Computed values

With r2SCAN+rVV10, we obtain for a-Al<sub>0.62</sub>Si<sub>0.38</sub>O<sub>x</sub>N<sub>y</sub> (N/(N+O) = 0.12) (remark: a learned potential made the glass) a ρ of 2.851 g cm⁻³, an E-modulus of 123.484 GPa, an average coordination number of the cations of 4.304, an average bond length of 1.757 angstrom and a ΔE<sub>f</sub> of -2.834 eV/atom.
With r2SCAN+rVV10, we obtain for a-Si<sub>0.6</sub>Al<sub>0.4</sub>O<sub>x</sub>N<sub>y</sub> (N/(N+O) = 0.05) (remark: a learned potential made the glass) a c<sub>v</sub> (harmonic, 100 K) of 0.251 J g⁻¹ K⁻¹, a c<sub>v</sub> (harmonic, 150 K) of 0.409 J g⁻¹ K⁻¹, a c<sub>v</sub> (harmonic, 200 K) of 0.545 J g⁻¹ K⁻¹, a c<sub>v</sub> (harmonic, 250 K) of 0.659 J g⁻¹ K⁻¹, a c<sub>v</sub> (harmonic, 300 K) of 0.753 J g⁻¹ K⁻¹ and a c<sub>v</sub> (harmonic, 400 K) of 0.893 J g⁻¹ K⁻¹.
Calculations on amorphous B<sub>5</sub>Fe<sub>71</sub>Mo<sub>6</sub>P<sub>18</sub> alloy with DFT (r2SCAN) (remark: a learned potential made the glass) yield a c<sub>v</sub> (harmonic, 100 K) of 0.239 J g⁻¹ K⁻¹, a c<sub>v</sub> (harmonic, 150 K) of 0.332 J g⁻¹ K⁻¹, a c<sub>v</sub> (harmonic, 200 K) of 0.384 J g⁻¹ K⁻¹, a c<sub>v</sub> (harmonic, 250 K) of 0.414 J g⁻¹ K⁻¹, a c<sub>v</sub> (harmonic, 300 K) of 0.433 J g⁻¹ K⁻¹ and a c<sub>v</sub> (harmonic, 400 K) of 0.454 J g⁻¹ K⁻¹.
With r2SCAN+rVV10, we obtain for a-Ge<sub>23</sub>S<sub>24</sub>Se<sub>24</sub>Si<sub>29</sub> (remark: a learned potential made the glass; this method failed its lab check; its conductivities tend to be low) a κ<sub>AF</sub>(100 K) of 0.176 W/(m·K), a κ<sub>AF</sub>(150 K) of 0.195 W/(m·K), a κ<sub>AF</sub>(200 K) of 0.205 W/(m·K), a κ<sub>AF</sub>(250 K) of 0.210 W/(m·K), a κ<sub>AF</sub>(400 K) of 0.217 W/(m·K) and a κ<sub>AF</sub>(500 K) of 0.219 W/(m·K).
With r2SCAN+rVV10, we obtain for amorphous Si64Zn23Zr13 oxide (remark: a learned potential made the glass) a ρ of 3.18 g cm⁻³.
Calculations on amorphous Si19In14As7Se60 with r2SCAN+rVV10 (remark: a learned potential made the glass; this method failed its lab check; its conductivities tend to be low) yield a κ<sub>AF</sub>(100 K) of 0.129 W/(m·K), a κ<sub>AF</sub>(150 K) of 0.139 W/(m·K), a κ<sub>AF</sub>(200 K) of 0.144 W/(m·K), a κ<sub>AF</sub>(250 K) of 0.147 W/(m·K), a κ<sub>AF</sub>(400 K) of 0.151 W/(m·K) and a κ<sub>AF</sub>(500 K) of 0.152 W/(m·K).
Calculations on amorphous Ta59Nb23Al18 with DFT (r2SCAN) (remark: a learned potential made the glass; some cells are partly ordered) yield a ρ of 12.3 g cm⁻³.
Calculations on a-SnO<sub>2</sub>-ZnO-Ga<sub>2</sub>O<sub>3</sub> (43.8 mol% ZnO and 12.4 mol% Ga<sub>2</sub>O<sub>3</sub>, balance SnO<sub>2</sub>) with r2SCAN+rVV10 (remark: a learned potential made the glass) yield a c<sub>v</sub> (harmonic, 500 K) of 0.504 J g⁻¹ K⁻¹ and a c<sub>v</sub> (harmonic, 600 K) of 0.520 J g⁻¹ K⁻¹.
Calculations on a S<sub>Si</sub> center in a-Si–N (42.9 at.% Si and 57.1 at.% N) (mean over sites) with hybrid DFT (HSE06) (remark: this method missed its lab check in oxides; a learned potential made the glass; only 1 of 6 sites gave a value) yield an ε<sub>vert</sub>(+1→+2) − E<sub>VBM</sub> of -0.53 eV, an energy separation from the vertical +1 → +2 level up to the conduction band edge of 4.44 eV, an ε<sub>vert</sub>(0→+1) − E<sub>VBM</sub> of 0.09 eV and an energy separation from the vertical 0 → +1 level up to the conduction band edge of 4.01 eV.
With r2SCAN+rVV10, we obtain for a-In<sub>0.59</sub>Zn<sub>0.41</sub>O<sub>1.295</sub> (remark: a learned potential made the glass) a ρ of 6.40 g cm⁻³.
With hybrid DFT (HSE06), we obtain for a Cl<sub>i</sub> center in a-Ti<sub>0.3333</sub>O<sub>0.6667</sub> (remark: this method missed its lab check; a learned potential made the glass) a standard deviation over sites of the vertical charge transition level above the VBM, charge 0 to +1 of 0.26 eV and a standard deviation over sites of the vertical charge transition level above the VBM, charge 0 to -1 of 0.45 eV.
With r2SCAN+rVV10, we obtain for amorphous B59H27N14 at 2.428 g/cm³ (remark: a learned potential made the glass; the glass is under strong stress; the alloy has partly unmixed; this method failed its lab check; its conductivities tend to be low) an Allen–Feldman thermal conductivity κ<sub>AF</sub> at room temperature of 1.50 W/(m·K) and a thermal diffusivity D at room temperature of 0.588 mm²/s.
With r2SCAN+rVV10, we obtain for amorphous B<sub>2</sub>O<sub>3</sub>-doped SiO<sub>2</sub> (21.2 mol% B<sub>2</sub>O<sub>3</sub>) (remark: a learned potential made the glass) a c<sub>v</sub> (harmonic, 500 K) of 1.03 J g⁻¹ K⁻¹ and a c<sub>v</sub> (harmonic, 600 K) of 1.11 J g⁻¹ K⁻¹.
Calculations on a-Al<sub>2</sub>O<sub>3</sub>-SiO<sub>2</sub>-B<sub>2</sub>O<sub>3</sub> (42.5 mol% SiO<sub>2</sub> and 7.9 mol% B<sub>2</sub>O<sub>3</sub>, balance Al<sub>2</sub>O<sub>3</sub>) with r2SCAN with HSE06's shift (remark: a learned potential made the glass) yield a computed optical band gap E<sub>g</sub> from the Tauc plot of 6.231 eV and a refractive index n at λ = 633 nm of 1.606.
With r2SCAN+rVV10, we obtain for a-Si<sub>0.58</sub>H<sub>0.42</sub> (mass density 1.776 g cm⁻³) (remark: a learned potential made the glass) an average H Born effective charge Z* of -0.54 e and an average Si Born effective charge Z* of 0.39 e.
Calculations on a-B<sub>2</sub>O<sub>3</sub>-SiO<sub>2</sub>-Y<sub>2</sub>O<sub>3</sub>-ZnO (29 mol% SiO<sub>2</sub>, 14.5 mol% Y<sub>2</sub>O<sub>3</sub> and 9.7 mol% ZnO, balance B<sub>2</sub>O<sub>3</sub>) with r2SCAN+rVV10 (remark: a learned potential made the glass) yield an average B Born effective charge Z* of 2.28 e, an average O Born effective charge Z* of -1.73 e, an average Si Born effective charge Z* of 3.29 e, an average Y Born effective charge Z* of 3.64 e and an average Zn Born effective charge Z* of 2.08 e.